Simulation summary

| crystal | symmetry | case | method | remark | result |
|---|---|---|---|---|---|
| indium phosphide | - | vacancy-H pair (V_In–Hᵢ), charge -1, spin 1/2, about Cs symmetry, nucleus: P with 4 In at 2.56 to 2.57 Å, 4.06 Å from the atom with the most spin, mean of 2 alike | PBEsol on HSE06 geometries | the isotropic part lacks core polarization; in a test radical the isotropic part was over 25% off the all-electron value | isotropic ³¹P hyperfine coupling constant 29.2 MHz; dipolar ³¹P hyperfine coupling T (A∥ = A_iso + 2T) 17.4 MHz |
| dimerized Si₀.₅Ge₀.₅(100)-(2×1) with all dimer atoms singly capped by fluorine | - | etch step (*Ge)(*Si)(*SiF)GeF + HF(g) → (*Si)(*SiF)GeF2 + *GeH (HF breaking the Ge-Ge back bond), Ge with F at 1.75 Å, Si at 2.40 and 2.47 Å and Ge at 2.43 Å in the initial state, 2.43 Å bond ruptured, 1.22 nm² per cell | r2SCAN+rVV10 | this method missed its lab check on barriers; one random arrangement of the alloy | activation energy from the adsorbed state 1.73 eV; TS energy relative to isolated reactants 1.17 eV; backward barrier 0.99 eV |
| amorphous SiO2 with 1.4 free OH per nm² | - | etch step (*O)2SiF2 + HCl(g) → (*O)SiClF2 + *OH (HCl breaking the Si-O back bond; once the site has reacted with 1 HF), at the Si that starts bonded to F at 1.58, F at 1.58, O at 1.59 and O at 1.61 Å, whose 1.59 Å bond breaks, 1.45 nm² cell | transition-state theory on HSE06-D3(BJ)//r2SCAN+rVV10 with a ωB97M-V cluster correction | r2SCAN+rVV10 missed its lab check on barriers; one patch of a glass that a learned potential made; one site of one small amorphous model; the surface is metastable, as it has a lower form | log10 of the reaction rate per free site in s⁻¹ from the gas phase at 1 Torr and 25 °C -16.8; log10 of the reaction rate per free site in s⁻¹ from the gas phase at 1 Torr and 250 °C -9.0; log10 of the reaction rate per free site in s⁻¹ from the gas phase at 1 Torr and 600 °C -4.7; common logarithm of the rate coefficient in s⁻¹ for crossing the barrier from the adsorbed state at 25 °C -12.3; common logarithm of the rate coefficient in s⁻¹ for crossing the barrier from the adsorbed state at 250 °C -2.2; common logarithm of the rate coefficient in s⁻¹ for crossing the barrier from the adsorbed state at 600 °C 3.1 |
| bare (111) surface of cubic bixbyite Y₂O₃ | - | surface O atom (bonded to H and 3 Y; 0.2 Å above the adsorbate-free surface's top heavy atom) beside reacted EtSH (split into C2H5S (on Y) and H (on O)), surface coverage 0.52 nm⁻² | PBEsol ΔSCF on r2SCAN+rVV10 geometries | its lab check passed, but had no case like this; other products may be lower | O 1s binding energy (referenced to the vacuum level of the adsorbate-free surface, calibrated to one measured line) 536.46 eV; EB(O 1s) − EB(substrate O 1s) 2.42 eV |
| Pt2Si | I4/mmm | free-standing 0.33 nm thick (101) film, 3 atomic layers, both faces Pt-terminated and cut 0.82 Å above the next Si layer | PBEsol on rescaled r2SCAN geometries | not checked against measurements | energy ΔE above the bulk crystalline phase (T = 0 K) 0.997 eV per atom; effective surface energy γ_eff at 0 K (excess energy per nominal area) 1.71 J m⁻² |
| hydroxylated monoclinic HfO₂(1̄11) with terminal and bridging OH densities of 2.3 and 2.3 nm⁻² respectively | - | band of the bend of CH bonded to two C and Ru (the 6th highest in wavenumber of 6 such; 5 modes per cell) at the reacting site after the step O-H* + RuCp2 → O-Ru(C5H5)* + CpH, 1.3 nm² per periodic cell | rev-vdW-DF2 | not checked against measurements; the product may have lower forms | infrared intensity per cell for polarization perpendicular to the surface 28 km/mol |
| Ni(cyclo[C(CHCH₃)CHCHCHCH]) on the Al-terminated Ni₂Al₃(101̄1) surface | - | - | rev-vdW-DF2 | this method missed its lab check | formation energy with Ni(s), CH₄(g) and H₂(g) as reference states 4.77 eV |
| cubic diamond (carbon) | - | substitutional Au dopant (Au_C), charge +2, spin 1/2, about C3v symmetry, nucleus: C with 4 C at 1.53 to 1.57 Å, 2.56 Å from the atom with the most spin, mean of 6 alike | HSE06 | - | ¹³C hyperfine tensor eigenvalue with the smallest absolute value 3.69 MHz; principal ¹³C hyperfine coupling constant of intermediate magnitude 4.17 MHz; largest-magnitude principal component of the carbon-13 HFC tensor 7.69 MHz; part of the ¹³C hyperfine constant a_iso due to core-electron spin polarization -1.13 MHz |
| TS for gas-phase protolytic ligand exchange between RuF₅ and HN(CH₃)₂ forming Ru(N(CH₃)₂)F₄ with release of HF | - | quartet (S = 3/2) route | ωB97X-D3(BJ) | - | length of the breaking Ru–F bond 2.18 angstrom; MBO of the breaking Ru–F bond 0.37; length of the breaking H–N bond 1.61 angstrom; MBO of the breaking H–N bond 0.16; forming Ru–N bond length 1.96 angstrom; Mayer bond order of the developing ruthenium–nitrogen bond 0.91 |
| tungsten | Pm3̄n, cubic | interstitial He diffusion, helium pressure of 1 bar, dilute limit assumed, ignoring compound formation | r2SCAN + harmonic transition-state theory | not checked against measurements; rough, as the barrier is comparable to kT | log₁₀ of the permeability Φ (atoms m⁻¹ s⁻¹) at 100 °C -63.5; log₁₀ of the permeability Φ (atoms m⁻¹ s⁻¹) at 400 °C -28.0; log₁₀ of the permeability Φ (atoms m⁻¹ s⁻¹) at 800 °C -11.6 |
| the reaction SiH4* + F* → SiH3* + HF* on Si/Ti-terminated C54-TiSi2(131) (axes a < b < c) | - | - | RPBE//rev-vdW-DF2 | a lower path, on which other bonds change too, may exist | activation energy Ea (reference: reactants adsorbed separately) 1.87 eV |
| amorphous indium zinc oxide with an atomic In:Zn ratio of 2:1 | - | nearest metal to an H on metal at an O vacancy holding two H (charge +2) | HSE06 ΔSCF on r2SCAN geometries | not checked against measurements; a learned potential made the glass; some sites include a lasting rearrangement of the glass | 1σ spread of the In 3d core-level binding-energy shift over 6 sites where that atom is In 0.23 eV |
| amorphous In-Ga-Zn oxide (In:Ga:Zn = 5:1:6) | - | O atom (bonded to 4 Zn; 2.95 Å from the defect) at an O vacancy with one H 2.5 Å away (charge -1; as H on metal; the missing O was bonded to 2 In and 2 Zn; the metals nearest to the vacant site are In at 1.6 Å, In at 1.9 Å, In at 2.5 Å, Zn at 2.5 Å and Zn at 2.8 Å) | HSE06 on r2SCAN geometries | such values missed their lab check; a learned potential made the glass; it may ionize in a larger cell; metals trap two of the electrons, and in HSE06 such forms are almost never as stable as charge +1; includes a lasting rearrangement of the glass | nuclear quadrupole coupling constant C_Q of ¹⁷O -3.86 MHz |
| a 4-atom Nb cluster on TiN(111), with a full layer of NH in the places of the next N | - | - | r2SCAN+rVV10 | an idealized termination; this method missed its lab check; reactions weren't searched for, so a lower one may exist | ΔE (surface-bond-breaking vs lowest-energy intact configuration) -5.72 eV |
| hydroxylated monoclinic ZrO2(001), with 7.5 bridging OH per nm² | - | reaction O-H* + Ta(NtBu)(NEt2)3 → O-Ta(NtBu)(NEt2)2* + HNEt2 (first ligand exchange), 1.07 nm² cell | r2SCAN+rVV10 | this method missed its lab check on barriers; a lower path may exist; crowded by its periodic images | activation energy from the adsorbed state 0.44 eV; ETS relative to separated reactants -1.21 eV; activation energy of the reverse reaction starting from the adsorbed products 0.66 eV |
| acac-covered Pt(111) | - | 1.69 nm² cell, acac: acetylacetonate | rev-vdW-DF2 | not checked against measurements | integral formation energy per adsorbate at 0.6 nm⁻² coverage, vs. CH₄(g), H₂O(g) and H₂(g) 4.80 eV; integral formation energy per adsorbate at 1.2 nm⁻² coverage, vs. CH₄(g), H₂O(g) and H₂(g) 4.82 eV; integral formation energy per adsorbate at 1.8 nm⁻² coverage, vs. CH₄(g), H₂O(g) and H₂(g) 4.81 eV; integral formation energy per adsorbate at 2.4 nm⁻² coverage, vs. CH₄(g), H₂O(g) and H₂(g) 4.84 eV; integral formation energy per adsorbate at 3.0 nm⁻² coverage, vs. CH₄(g), H₂O(g) and H₂(g) 4.92 eV; integral formation energy per adsorbate at 3.5 nm⁻² coverage, vs. CH₄(g), H₂O(g) and H₂(g) 5.20 eV |
| gallium arsenide | - | interstitial F (Fᵢ), +1 charge state, 1 × 10²⁰ defects per cm³, at 300 K within the relaxation time approximation, excluding scattering by free carriers | r2SCAN + T-matrix and Boltzmann transport | this method missed its lab check on dopants that give free carriers; the defect's scattering is probably a little low; rough, as an atom is too loosely held to be harmonic; its structure depends on the supercell's size | phonon frequency at 50% cumulative lattice thermal conductivity 1.8 THz; MFP below which phonons contribute 50% of the lattice thermal conductivity 110 nm |
| silicon carbodiimide nitride | Aea2, orthorhombic | Pt dopant on a Si site (Pt_Si) | DD-RSH-CAM | - | r_min(Pt–N), charge state q = -4 1.95 angstrom; Pt dopant offset from the lattice site at q = -4 1.12 angstrom |
| a single Al adatom at a B step (with a triangular microfacet), with Ta in every second site of its edge, of Al(111) | - | - | transition-state theory on RPBE with r2SCAN+rVV10's prefactor | the same calculation in r2SCAN+rVV10 missed its lab check on barriers; the added element's arrangement is assumed; the prefactor is assumed, and may be tenfold off | edge-diffusion jump rate per path along the base of the step at 25 °C 33000 s⁻¹; edge-diffusion jump rate per path along the base of the step at 100 °C 1.3e+06 s⁻¹; edge-diffusion jump rate per path along the base of the step at 250 °C 8.3e+07 s⁻¹; edge-diffusion jump rate per path along the base of the step at 400 °C 8.4e+08 s⁻¹ |
| H/β-Si₃N₄(0001) (reconstructed, no other adsorbates, H coverage 5.3 nm⁻²) | - | 1.50 nm² slab cell | r2SCAN+rVV10 | a rebuilt layer, which a real surface needn't reach; from a provisional projection | mean ICOHP of the intact N–Si back bonds before modification, for surface N bonded to 1 H of the added atoms -10.50 eV; mean ICOHP per intact N–Si back bond in the modified surface, surface N carrying 1 added H -8.15 eV |
| bulk LaF3 | P-3c1 | etch reaction LaF3(s) + NH3(g) → LaF2(NH2)(g) + HF(g) | RPBE//r2SCAN+rVV10 | only r2SCAN+rVV10 has a lab check's verdict | ΔE_overall per atom removed 3.92 eV |
| F-43m InSb host with beryllium incorporated at 1.56% of the indium lattice positions (2.3×10²⁰ cm⁻³) | - | periodic dopant array, charge state q = 0, cell fixed to the undoped r2SCAN+rVV10 lattice, no SOC | r2SCAN | the same calculation in HSE06 missed its lab check | Burstein–Moss shift ΔEBM (undoped host, rigid bands, same hole concentration) 0.257 eV; optical effective mass m*_opt (undoped host, rigid bands, same hole concentration) 0.364 m0; bare plasma frequency ωp of the pristine host under rigid-band p-type doping to the same carrier density 0.924 eV |
| bare Rh(111) | - | surface Rh atom (bonded to 9 Rh, and to Cl and Mo of the adsorbate; 0.1 Å above the adsorbate-free surface's top heavy atom) beside reacted MoOCl4 (split into Cl2MoO (on Rh) and 2 × Cl (on Rh)), coverage 1.01 per nm² | r2SCAN ΔSCF on r2SCAN+rVV10 geometries | its lab check passed, but had no case like this; other products may be lower | Rh 3d5/2 core-level binding energy relative to EF (calibrated against one experimental peak) 307.10 eV; EB(Rh 3d5/2) − EB(substrate Rh 3d5/2) -0.12 eV; Rh 3d5/2 BE shift from the substrate line (initial-state part only) -0.23 eV; relaxation contribution to the Rh 3d5/2 chemical shift with respect to the substrate peak 0.11 eV |
| Pt2Al3 | P-3m1 | free-standing 0.75 nm diameter [10-10] nanowire, 20 atoms per repeat, as Al12Pt8, 300 K, current along the wire | RPBE on rescaled r2SCAN geometries | not checked against measurements; partly reconstructed from the ideal cut; a lower structure may have been missed | ballistic Landauer conductance at μ − EF = -0.2 eV 1.83 G₀; ballistic Landauer conductance at μ − EF = -0.1 eV 1.84 G₀; ballistic Landauer conductance at μ − EF = +0.1 eV 1.79 G₀; ballistic Landauer conductance at μ − EF = +0.2 eV 1.49 G₀ |
| monolayer of MoS2, then modified (S replaced by Cl: 1.4 per nm²) | - | recoil ejection of MoCl from the surface, kick along the outward normal to the group MoCl as a whole with ligands that it shared with its neighbours, which has 5 Mo-S and 2 Cl-Mo bonds to the surface and whose Mo lies 1.77 Å below the highest atom, 1.40 nm² cell at 0 K, one trajectory after a recoil of 15.32 eV | r2SCAN molecular dynamics | - | net restoring force F acting on the recoiling MoCl at 12.62 fs 10.29 eV/Å; net restoring force F acting on the recoiling MoCl at 24.62 fs 6.72 eV/Å; net restoring force F acting on the recoiling MoCl at 42.08 fs 1.53 eV/Å; net restoring force F acting on the recoiling MoCl at 60.36 fs 0.65 eV/Å; net restoring force F acting on the recoiling MoCl at 78.56 fs 1.45 eV/Å; net restoring force F acting on the recoiling MoCl at 96.86 fs 1.71 eV/Å |
| F-43m AlAs host with germanium incorporated at 3.12% of the arsenic lattice positions (6.8×10²⁰ cm⁻³) | - | periodically doped with neutral impurities, r2SCAN cell parameters from before doping, excluding SOC | HSE06 on r2SCAN geometries | this method missed its lab check | optical effective mass m*_opt (undoped host, rigid bands, same hole concentration) 0.531 m0; bare plasma frequency ωp of the pristine host under rigid-band p-type doping to the same carrier density 1.33 eV |
| aluminum nitride | - | Ta dopant on an Al site (Ta_Al), charge +1, spin 1/2, about Cs symmetry, nucleus: Al with 4 N at 1.88 to 1.91 Å, 3.26 Å from the atom with the most spin | HSE06 | - | e²qQ/h of ²⁷Al 2.07 MHz; nuclear quadrupole coupling asymmetry η 0.58; N↑ − N↓ in the atom's Voronoi cell 0.013 electrons; s contribution to the site's PAW-sphere spin magnetisation 0.003 electrons; spin-up minus spin-down p occupation in the atom's PAW sphere 0.005 electrons; Nd↑ − Nd↓ in the atom's PAW sphere 0.002 electrons |
| H diffusion along the coincidence interface between Cu (111) and the O-terminated (0001) face of α-quartz SiO₂ | - | periodic interface cell with 4:1 surface cells, 0° between the lattices, SiO₂ strain 2.8% × 2.8% | r2SCAN | this method missed its lab check; an idealized interface | substitutional hydrogen energy relative to the most stable hydrogen state there 0.00 eV; ΔE(H_i) relative to the most stable H state there 0.19 eV |
| In-Ga-Zn oxide (amorphous, 1:1:2 metal atomic ratio) | - | Zn atom (bonded to 4 O; 2.96 Å from the defect) at interstitial H (charge +1; as a hydroxyl; nearest metals Zn at 2.4 Å, In at 2.6 Å, In at 2.7 Å, Zn at 2.9 Å and Zn at 3.0 Å) | r2SCAN | not checked against measurements; a learned potential made the glass; without the cell's charged background, about 0.2 eV higher per unit of positive charge; with the core hole its sign may differ | Zn 1s XPS binding energy shift (initial-state approximation) referenced to the mean of all Zn sites in the defect-free film 0.66 eV; initial-state contribution to the Zn 1s binding energy shift, referenced to the same atom with no defect present 0.20 eV |
| Mo(110) (clean surface) | - | F atom (bonded to Si) of intact adsorbed SiF2, surface coverage 0.89 nm⁻² | r2SCAN ΔSCF on r2SCAN+rVV10 geometries | its lab check passed, but had no case like this | F 1s core-level binding energy relative to EF (calibrated against one experimental peak) 685.41 eV |
| the gas-phase dissociation SbH2(NiPr2)⁻ → SbH(NiPr2) + H⁻ | - | - | ωB97M-V//ωB97X-D3(BJ) | not checked against measurements; the ion is at best metastable | dissociation energy D_0 1.58 eV |
| product complex of the vapor-phase ligand redistribution HfCl₄ + In(CH₃)₃ → Hf(CH₃)Cl₃ + In(CH₃)₂Cl | - | S = 0 | PBE0-D3(BJ)//ωB97X-D3(BJ) | not checked against measurements | enthalpy at 298 K with respect to the infinitely separated reactants -70.9 kJ mol⁻¹ |